Task: estimate the r2SCAN result for La3Ga2Al9 intermetallic in Immm.
Answer: lightness (L*) 84, CIELAB a* 1, b* coordinate in CIELAB colour space 0.00 and chroma (C*ab) 1

Task: estimate the r2SCAN result for Y3Pd3Cu2 intermetallic in Cmcm.
Answer: lightness (L*) 76, CIELAB a* 3, b* coordinate in CIELAB colour space 4 and chroma (C*ab) 5

Q: What does r2SCAN give for La2W2Si2C in C2/m?
A: The lightness (L*) is 74, the CIELAB a* is 0.00, the b* coordinate in CIELAB colour space is 0.00 and the chroma (C*ab) is 1.

Task: estimate the r2SCAN result for CaAgSn in P-6m2.
Answer: lightness (L*) 76, CIELAB a* -1, b* coordinate in CIELAB colour space -6 and chroma (C*ab) 6

Q: What does r2SCAN+rVV10 give for In4I4Br in C2/m?
A: The lightness (L*) is 60, the CIELAB a* is -6, the b* coordinate in CIELAB colour space is 0.00 and the chroma (C*ab) is 6.

Task: estimate the r2SCAN+rVV10 result for calcium yttrium selenide (Ca2Y3Se6) in C2/m.
Answer: lightness (L*) 47, CIELAB a* 0.00, b* coordinate in CIELAB colour space -9 and chroma (C*ab) 9

Task: estimate the r2SCAN result for RuCuZn in P4/nmm.
Answer: lightness (L*) 84, CIELAB a* 0.00, b* coordinate in CIELAB colour space 3 and chroma (C*ab) 3

Q: What does r2SCAN give for Y2CSb in P63/mmc?
A: The lightness (L*) is 76, the CIELAB a* is -4, the b* coordinate in CIELAB colour space is 4 and the chroma (C*ab) is 6.